Calculated properties

| Crystal | System | Theory | Remark | Preferred charge state [e] |
|---|---|---|---|---|
| an extra Al atom in amorphous ZrSiO4 | Fermi level at mid-gap | r²SCAN+rVV10 on r²SCAN geometries | not checked against measurements; a learned potential made the glass | 3 |